Computed values

A (100)-oriented surface of Mg$_{4}$Rh$_{7}$As$_{6}$ (#229) was studied in r2SCAN, where its surface formation energy equals 1.42 J/m2.
Within r2SCAN, a (01$\bar{1}$1)-oriented surface of Ca$_{9}$Sn$_{3}$O$_{2}$ (#164) is found to have a surface formation energy of 0.89 J/m2.
Within r2SCAN, a (100)-oriented surface of YMoO$_{3}$ (#62) is found to have a surface formation energy of 1.59 J/m2.
Bi2SnSe4 (R-3m) was studied in rev-vdW-DF2, where its magnetization M equals 0.00 μB/atom.
Within r2SCAN, Ba$_{4}$Pt$_{3}$O$_{9}$ (#1) is found to have a ρ$_{calc}$ of 8.33 g/cc, an energy above the convex hull of competing phases of -24 meV/atom and an energy of cohesion of 5.10 eV/atom.
barium nickel tantalate (Ba$_{3}$NiTa$_{2}$O$_{9}$) (#164) was studied in r2SCAN+U, where its ρ$_{calc}$ equals 7.95 g/cc and its energy above the convex hull of competing phases equals -55 meV/atom. When it is measured, the density is 8.017 g/cm³ (1:2 ordered hexagonal perovskite, theoretical density from lattice parameters).
Within r2SCAN, La2MgMnO6 (P21/c) (remark: with a line 81% as strong at 576 cm⁻¹) is found to have a frequency of the most intense IR-active mode of 379 cm⁻¹.
NaCd$_{2}$ (#191) was studied in PBEsol, where its atomic volume equals 23.0 Å³/atom.
chalcopyrite copper aluminum diselenide (#122) was studied in PBEsol, with HSE06's band energies, where its acoustic phonon contribution to electron resistivity (to the nearest 5%) equals 0.00 %, its electron momentum relaxation time equals 100 fs, its μ$_{n}$ from full matrix elements, maximum over axes equals 1100 cm²/(V s), its n-type Seebeck coefficient magnitude predicted by that model for 10¹⁸ carriers/cm³ equals 230 μV/K, its HSE06 electron DOS effective mass equals 0.16 m_0 and its μ$_{e}$ ⊥ c (tetragonal, trigonal or hexagonal) equals 1000 cm²/(V s).
CdGaSbTe (#160) was studied in derived from AMSET without the carriers' screening of phonons (r2SCAN's bands fitted to HSE06's, with spin-orbit coupling), and from the phonons' Boltzmann equation (r2SCAN+rVV10), where its ZT_max (p-type, T = 600 K, κ$_{ph}$ scaled from 300 K) equals 0.321.
Ag2CdSiTe4 (I-42m) (temperature: 300) was studied in r2SCAN, where its highest principal lattice thermal conductivity (LTC) at 300 K from an r2SCAN phonon BTE calculation equals 1.00 W m⁻¹ K⁻¹, its direction-averaged phonon thermal conductivity of the isotopically pure crystal at 300 K from the Boltzmann transport equation with r2SCAN equals 0.97 W m⁻¹ K⁻¹, its four-phonon contribution to the total scattering rate of heat-carrying phonons at 300 K (BTE, r2SCAN) equals 28.1 %, its mean free path above which phonons carry half of the heat at 300 K (Boltzmann transport, r²SCAN) equals 40.3 nm, its BTE-calculated LTC along the a axis at 300 K using r2SCAN equals 1.00 W m⁻¹ K⁻¹ and its κ$_{lat}$,b (300 K, BTE, r2SCAN) equals 1.00 W m⁻¹ K⁻¹.
Within r2SCAN, the (10-17) surface of In3Te2 (R-3m) (remark: perhaps lowered by a distortion) is found to have a surface formation energy of 0.13 J/m2.
DyOF (R-3m) was studied in HSE06+D3, where its formation enthalpy equals -4.14 eV/atom.
Ti$_{2}$Nb$_{3}$Mo$_{4}$ (#164) was studied in r2SCAN, where its atomic volume equals 16.4 Å³/atom.
Within r2SCAN, Tb2O2Te (I4/mmm) is found to have a ρ$_{calc}$ of 8.20 g/cc and an energy above the convex hull of competing phases of -138 meV/atom.
Na5Ag2Tl5 (R-3m) was studied in r2SCAN, where its magnetization M equals 0.00 μB/atom.
silicon monotelluride (SiTe) (#160) (temperature: 300) was studied in Boltzmann equation in r2SCAN+rVV10, where its average frequency-normalised phonon linewidth at 300 K (Boltzmann transport, r2SCAN) equals 2.09 % and its Wigner coherence term as a fraction of the total lattice thermal conductivity at 300 K (r2SCAN, Boltzmann transport) equals 1.64 %.
Within r2SCAN, a (101̄1)-oriented hexagonal PrRh₆Ge₄ surface (P6̄m2) is found to have a surface formation energy of 1.77 J/m2.
KNdMnWO$_{6}$ (#4) was studied in r2SCAN+U, where its atomic volume equals 12.9 Å³/atom.
Within r2SCAN, Sr3WO6 (Fm-3m) is found to have a magnetization M of 0.00 μB/atom.
A (312)-oriented surface of Hf$_{4}$NiAs (#97) (spin polarization neglected) was studied in r2SCAN, where its surface formation energy equals 2.01 J/m2.
Gd$_{7}$Ni$_{2}$Te$_{2}$ (#44) was studied in Boltzmann equation in r2SCAN (remark: without scattering by electrons or spins; metallic, and in good metals electrons carry most of the heat; the lattice part leaves out scattering by electrons, so may be too high), where its max-to-min anisotropy ratio of the phonon thermal conductivity at 300 K from r²SCAN BTE calculations equals 1.47, its lowest directional κ$_{L}$ at 300 K (r2SCAN, phonon BTE) equals 1.30 W m⁻¹ K⁻¹ and its average κ$_{L}$ (r2SCAN, 300 K) equals 1.5 W m⁻¹ K⁻¹.
Within Boltzmann equation in the hybrid HSE06, Ba$_{3}$Sr$_{4}$O$_{7}$ (#166) (temperature: 300) is found to have a Tr(κ$_{ph}$)/3 at 300 K at the HSE06 level of 3.4 W m⁻¹ K⁻¹, a lowest directional lattice thermal conductivity at 300 K from the Boltzmann transport equation with HSE06 of 3.17 W m⁻¹ K⁻¹, a κ$_{L}$ anisotropy (max/min) at 300 K from the HSE06 phonon BTE of 1.11 and an average phonon linewidth-to-frequency ratio at 300 K from the Boltzmann transport equation with HSE06 of 4.66 %.
Within Boltzmann equation in PET-OMat, on a structure that the potential relaxed and DFT didn't, magnesium orthotellurate (Mg$_{3}$TeO$_{6}$) (#148) (temperature: 300, grain: 20) is found to have a direction-averaged lattice thermal conductivity at 300 K from the phonon BTE with a machine-learning interatomic potential of 6.23 W m⁻¹ K⁻¹, a κ$_{L}$ along the highest-κ$_{L}$ direction (BTE, MLIP, 300 K) of 6.23 W m⁻¹ K⁻¹, a κ$_{L}$ along the lowest-κ direction at 300 K (MLIP, BTE) of 6.22 W m⁻¹ K⁻¹, a lattice thermal conductivity anisotropy ratio κ$_{max}$/κ$_{min}$ at 300 K (BTE, machine-learned potential) of 1.00, a directionally averaged lattice thermal conductivity κ$_{L}$ of the isotopically pure crystal at 300 K from the phonon BTE with an ML potential of 6.29 W m⁻¹ K⁻¹ and a phonon ⟨Γ/ω⟩ at 300 K (MLIP, BTE) of 2.03 %.